According to r2SCAN+rVV10, the polar Pca2₁ phase of HfO₂ with 9.38 cat.% Ni and compensating vacancies on 4.69% of O sites (stress-free, one quasi-random Hf29Ni3O61 cell, single domain, axis 1 the long one and 3 along the polarization as counted from fluorite) has a clamped-ion piezoelectric stress constant e33 of 0.51 C/m2, an ion-relaxation contribution to e33 of -1.51 C/m2 and a clamped-ion elastic stiffness constant c33 of 436 GPa. At the HSE level, fluorine substituting for oxygen in amorphous InGaZnO₄ (at an O site originally bonded to Zn at 1.97 Å, Ga at 2.01 Å, In at 2.11 Å, In at 2.54 Å) (remark: a learned potential made the glass; not checked against measurements; one site in one model) shows a ΔE for filling V_O with ½F₂ (q = 0 → +1, EF = E_CBM, negative if favorable) of -4.50 eV and a ΔE for filling V_O with ½F₂ (q = +2 → +1, EF = E_CBM, negative if favorable) of -4.94 eV. At the transition-state theory on rev-vdW-DF2//r2SCAN+rVV10 level, the reaction Hf(NMe2)4 → C8H23HfN4* + H* (by C-H scission; Hf(NMe2)4 = tetrakis(dimethylamido)hafnium) at a full inhibitor layer of pyridine (bound by pyridine → C5H4N* + ½ H2; 4.6 per nm²), less one molecule per cell, on bare molybdenum(110) (1.54 nm² cell, gas at 10 Pa) (remark: not checked against measurements; assumes that the H is carried off; with estimated vibrations) shows a log₁₀ of the net reaction rate per surface site (s⁻¹) at 150 °C, side reactions ignored of -9.6, a log₁₀ of the net reaction rate per surface site (s⁻¹) at 250 °C, side reactions ignored of -8.9 and a log₁₀ of the net reaction rate per surface site (s⁻¹) at 350 °C, side reactions ignored of -8.5. At the PBEsol + Landauer transport level, the Σ21 (541)[-111] symmetric tilt grain boundary in fcc Rh (remark: the same calculation in r2SCAN missed its lab check; a lower structure may exist) shows a specific resistance of 0.314 fΩ m², a mean electron reflection probability of 42.0 % and a G/A (Landauer) of 1.335 ×10¹⁵ S/m². At the GGA-PBEsol level, the band of the O-H stretch of hydrogen-bonded OH bonded to Si (the higher in wavenumber of 2 such; one mode per cell) at the reacting site after the step O-H* + SiH3(NiPr2) → O-SiH3* + HNiPr2 on amorphous SiO2 with 4.1 OH per nm² (1.5 nm² cell) (remark: one small patch, and a learned potential made the glass; the product may have lower forms) shows a mean bond length ⟨r⟩ of the stretching bonds of 0.993 angstrom. According to transition-state theory on ωB97M-V//r2SCAN+rVV10, the reaction O-H* + HfCp(NMe2)3 → O-Hf(NMe2)3* + CpH (HfCp(NMe2)3 = (cyclopentadienyl)tris(dimethylamido)hafnium) on amorphous HfO₂ surface with an OH density of 6.7 nm⁻² (1.19 nm² cell, gas at 10 Pa) (remark: r2SCAN+rVV10 missed its lab check on sticking probabilities; a higher saddle may lie on the way; crowded by its periodic images; includes a rearrangement of the surface; one patch of a glass that a learned potential made; other bonds change too; with estimated vibrations) has a log10 of the surface reaction rate constant relative to the adsorbed state, k in s⁻¹, T = 250 °C of -1.7. According to r²SCAN, Sc-doped tetragonal (P42/nmc) ZrO₂ with Sc on 6.25% of cation sites and compensating vacancies on 1.56% of O sites (clamped to the polar phase's (111) plane at +3% biaxial strain, in its own lowest orientation, one quasi-random Zr30Sc2O63 cell) (remark: the same calculation in r2SCAN+rVV10 missed its lab check; the polar phase is strongly distorted; the tetragonal cell is distorted, and is tetragonal only on average) has a total energy relative to the ferroelectric orthorhombic (Pca2_1) film of -9.1 meV per formula unit. According to HSE06 (relaxed in HSE06), an O vacancy in amorphous In-Ga-Zn oxide (In:Ga:Zn = 1:3:6) (154-atom sample no. 8) (remark: a learned potential made the glass; not checked against measurements; the RPA puts such levels lower in energy) has a CTL (+2/0) depth from the CBM, most stable site at each charge of 0.02 eV. According to r2SCAN+rVV10 on rescaled rev-vdW-DF2 geometries, C out-diffusion at the Al/Sc-terminated Al₃Sc(111) surface (1.1 C atoms/nm², from its most stable site 2.15 to 4.3 Å deep to that up to 2.15 Å deep) (remark: not checked against measurements; run without spin, though it may be magnetic) has an overall barrier height excluding zero-point energy of 1.87 eV. At the a collision-limit estimate on CCSD(T)//PBE0-D3(BJ) with Lindemann falloff level, the gas-phase reaction WOF4 → WOF3 + F (remark: not checked against measurements) shows a log10 of the upper-bound first-order rate constant (s⁻¹) at 300 °C under 100 Pa of N₂ of -30.5. According to ωB97M-V//ωB97X-D3(BJ), the gas-phase dissociative electron attachment e⁻ + AlMe2(nBu) → AlMe2 + nBu⁻ (remark: not checked against measurements) has a thermochemical reaction threshold ΔE(0 K) of 3.49 eV. According to transition-state theory on RPBE with PBEsol's prefactor, a single Cu adatom at a B step (with a triangular microfacet) of Ru(0001) (remark: the same calculation in r2SCAN+rVV10 missed its lab check on barriers; the prefactor is assumed, and may be tenfold off) has a push-out rate per path for descending the step at 25 °C of 7.8e-08 s⁻¹, a push-out rate per path for descending the step at 100 °C of 0.00062 s⁻¹, a push-out rate per path for descending the step at 250 °C of 18 s⁻¹ and a push-out rate per path for descending the step at 400 °C of 5100 s⁻¹. At the r²SCAN level, Mg impurity at the Sigma 11 (113) symmetric tilt boundary about [1-10] in fcc Al (most stable site, one solute atom per 0.93 nm²) shows a distance from the Mg solute to the nearest Al atom of 2.88 angstrom, a Mg solute charge from Bader analysis of 1.54 e and a magnesium solute atomic volume from Voronoi analysis of 17.6 Å^3. According to ωB97M-V without VV10//ωB97X-D3(BJ), gaseous Se(NMe2)2 (name: bis(dimethylamido)selenium) has a total dipole moment of 1.77 D. At the binary-encounter-Bethe (BEB) theory on Hartree-Fock orbitals with an ωB97M-V threshold level, gaseous MoEtCl4 (name: tetrachloro(ethyl)molybdenum) (remark: not checked against measurements; Hartree-Fock's electronic state may differ from DFT's) shows a total electron-impact ionization cross section at 70 eV of 21.4 Å², a total electron-impact ionization cross section at 100 eV of 20.8 Å², a total electron-impact ionization cross section at 200 eV of 16.4 Å², a total electron-impact ionization cross section at 500 eV of 9.53 Å² and a total electron-impact ionization cross section at 1000 eV of 5.76 Å². At the ωB97M-V//ωB97X-D3(BJ) level, the gas-phase dissociative electron attachment e⁻ + H3PO3 → HOPHO2 + H⁻ (parent molecule: phosphonic acid) (remark: not checked against measurements) shows a thermochemical reaction threshold ΔE(0 K) of 4.14 eV.